Calculated properties

1. SrLaAs2O8 (I-4), Pb substituting for As (site 1 of 2), 1 in 4: HSE06 density of electronic states g(E) within roughly 0.4 eV on either side of the Fermi level 0.512 states/eV per atom
2. HfTi2Mn8Zn (P3m1): HSE06 density of electronic states g(E) within roughly 0.4 eV on either side of the Fermi level 0.663 states/eV per atom
3. Ni2Sn4Zn (C2/m): HISS density of electronic states g(E) within roughly 0.4 eV on either side of the Fermi level 0.272 states/eV per atom
4. Cu4Ge2Ti3 (P31m): HISS density of electronic states g(E) within roughly 0.4 eV on either side of the Fermi level 0.338 states/eV per atom
5. Si2CGe (Pmm2), B substituting for Si (site 6 of 6), 1 in 24: HSE06 density of electronic states g(E) within roughly 0.4 eV on either side of the Fermi level 0.076 states/eV per atom
6. Mg2Pd3Sb (P-3m1): LAK density of electronic states g(E) within roughly 0.4 eV on either side of the Fermi level 0.339 states/eV per atom
7. keithconnite (Pd20Te7): SG4 density of electronic states g(E) within roughly 0.4 eV on either side of the Fermi level 0.461 states/eV per atom
8. Nb2AlC MAX phase (P63/mmc), Bi substituting for Al, 1 in 8: r2SCAN density of electronic states g(E) within roughly 0.4 eV on either side of the Fermi level 0.384 states/eV per atom
9. Al4ScY3 (P4/mmm), aluminum-site tin (Sn_{Al}) (8-fold site), 1/16 substitution: HSE06 density of electronic states g(E) within roughly 0.4 eV on either side of the Fermi level 0.407 states/eV per atom
10. C5Hf4Ti (I4/m), titanium-site tantalum (Ta_{Ti}), 1/4 substitution: HSE06 density of electronic states g(E) within roughly 0.4 eV on either side of the Fermi level 0.102 states/eV per atom
11. Ta2Te3, tellurium-site selenium (Se_{Te}) (site 1 of 3) in a sheet, 1/18 substitution: TM density of electronic states g(E) within roughly 0.4 eV on either side of the Fermi level 0.361 states/eV per atom
12. GaRh7 (Fm-3m): r2SCAN density of electronic states g(E) within roughly 0.4 eV on either side of the Fermi level 0.984 states/eV per atom
13. Al7Ga5 (C2/m), neutral vacancy on the aluminum sublattice (V_{Al}) (next to 8 Al and 4 Ga), periodic cell with 36 atoms: PBEsol density of electronic states g(E) within roughly 0.4 eV on either side of the Fermi level 0.381 states/eV per atom
14. Fe3In4 (C2/m): PBEsol density of electronic states g(E) within roughly 0.4 eV on either side of the Fermi level 0.653 states/eV per atom, spin polarisation in the vicinity of the Fermi level -46.61 %, maximum atom-resolved spin moment 2.538 Bohr magnetons
15. L12 Fe3Ga, iron-site zinc (Zn_{Fe}), 1/24 substitution: r2SCAN density of electronic states g(E) within roughly 0.4 eV on either side of the Fermi level 0.470 states/eV per atom, spin polarisation in the vicinity of the Fermi level -37.51 %, net magnetic moment of the simulation cell (spin only) 56.51 Bohr magnetons, maximum atom-resolved spin moment 2.671 Bohr magnetons
16. InNi6Sn (P4/mmm), neutral vacancy on the indium sublattice (V_{In}), periodic cell with 32 atoms: PBEsol density of electronic states g(E) within roughly 0.4 eV on either side of the Fermi level 1.158 states/eV per atom, spin polarisation in the vicinity of the Fermi level -27.26 %, maximum atom-resolved spin moment 0.360 Bohr magnetons